{"formula": "one Cl atom on a free-standing trigonal-prismatic (1H) MoS₂ monolayer with one upper-plane S atom exchanged for O", "case": "where it lands from above", "xc": "r2SCAN+rVV10", "remark": "within the noise", "harmonic wavenumber of the guest with the sheet held still (2nd highest mode) [cm-1]": 63, "harmonic wavenumber of the guest with the sheet held still (3rd highest mode) [cm-1]": 37}
{"formula": "one Br atom on free-standing graphene with a divacancy whose 4 rim atoms are replaced by O", "case": "where it lands", "xc": "r2SCAN+rVV10", "remark": "within the noise", "harmonic wavenumber of the guest with the sheet held still (highest mode) [cm-1]": 94, "harmonic wavenumber of the guest with the sheet held still (2nd highest mode) [cm-1]": 52, "harmonic wavenumber of the guest with the sheet held still (3rd highest mode) [cm-1]": 47}
{"formula": "one Cl atom on free-standing graphene with a two-atom vacancy", "case": "where it lands", "xc": "r2SCAN+rVV10", "harmonic wavenumber of the guest with the sheet held still (highest mode) [cm-1]": 288, "harmonic wavenumber of the guest with the sheet held still (2nd highest mode) [cm-1]": 153, "harmonic wavenumber of the guest with the sheet held still (3rd highest mode) [cm-1]": 124}
{"formula": "one Br atom on free-standing monolayer h-BN with a six-atom pore (one ring) whose 6 edge atoms are each terminated by one H", "case": "where it lands", "xc": "r2SCAN+rVV10", "remark": "within the noise", "harmonic wavenumber of the guest with the sheet held still (2nd highest mode) [cm-1]": 37, "harmonic wavenumber of the guest with the sheet held still (3rd highest mode) [cm-1]": 19}